DFT results

Calculations on a free-standing (001) film of 3 cation layers cut from polar orthorhombic (Pca21) ZrO2 (polar axis c, with 1 × (OH⁻ added on the positive face and H⁺ added on the negative face) per 27 Å² cell) with HSE06 on r2SCAN+rVV10 geometries (remark: this method missed its lab check; sensitive to the arrangement of H; the k-mesh can miss a band edge) yield an ionization energy (IE) from the bulk VBM at the face with positive polarization charge of 7.60 eV and a depth of the bulk valence band maximum below the vacuum level of the negative polar face of 7.88 eV.